monoclinic HfO2 (P21/c), F on O's site next to Y on Hf's site, charge -1, spin 1/2, on the O site with 3 Hf at a mean 2.08 Å, about C1 symmetry, nucleus: Hf with 7 O at 2.05 to 2.24 Å, 3.37 Å from the atom with the most spin / r2SCAN on HSE06 geometries (remark: hardly checked against measurements for such a metal; the orbital term is left out, and may be large; the isotropic part lacks core polarization) / isotropic hyperfine coupling constant of ¹⁷⁷Hf 14.3 MHz / ¹⁷⁷Hf anisotropic hyperfine parameter b (A∥ = a + 2b) -0.95 MHz
HfZrO4 (Pc), Al on Hf's site next to Ta on Hf's site, polar orthorhombic phase, Hf and Zr in alternate (001) planes, charge +1, spin 1/2, about C1 symmetry, nucleus: Hf with 7 O at 2.02 to 2.47 Å, 2.47 Å from the atom with the most spin / PBEsol on HSE06 geometries (remark: the isotropic part lacks core polarization) / isotropic hyperfine coupling constant of ¹⁷⁷Hf -8.41 MHz / ¹⁷⁷Hf anisotropic hyperfine parameter b (A∥ = a + 2b) 0.38 MHz